Computed values

According to LAK on r2SCAN geometries, an O atom (neighbours Ga at 1.96 Å (which has 4 O), In at 2.19 Å (5 O), In at 2.21 Å (5 O), In at 2.25 Å (5 O); 2.71 Å from the defect) at an O vacancy (charge +2; the missing O was bonded to 2 In, 1 Ga and 1 Zn; nearest metals Ga at 2.1 Å, In at 2.2 Å, In at 2.7 Å, Zn at 2.9 Å and Ga at 3.1 Å) in InGaZnO4 (amorphous, low density, 4.75 g/cm³) (remark: such values missed their lab check; a learned potential made the glass; includes a lasting rearrangement of the glass) has a quadrupole coupling C_Q of ¹⁷O of 1.43 MHz and a field-gradient asymmetry η of 0.53.